Computed values

Within DFT (r2SCAN), Sc7Hf2 (space group P-31m) is found to have a magnetic moment per atom of 0.00 μB per atom.

Hf2AsTe2 (space group R-3m) was studied in r2SCAN+rVV10, where its 5d-projected electron count per Hf site in the occupied bands equals 3.0, its 4s-projected electron count per As site in the occupied bands equals 1.5, its centroid of the occupied As 4s PDOS (E_F = 0) equals -12.24 eV, its 4p-projected electron count per As site in the occupied bands equals 3.8, its centroid of the occupied As 4p PDOS (E_F = 0) equals -4.35 eV and its 5s-projected electron count per Te site in the occupied bands equals 1.8.